DFT results

Within r2SCAN+rVV10, a single Fe adatom on a MoTe2 monolayer is found to have a distance to the nearest Te atom (at the easiest hop's saddle) of 2.64 Å, a height above the clean surface's outermost atom (at the easiest hop's saddle) of 1.90 Å, a Bader charge (at the easiest hop's saddle) of 0.29 e and a magnitude of its Hirshfeld spin moment (at the easiest hop's saddle) of 3.50 μB.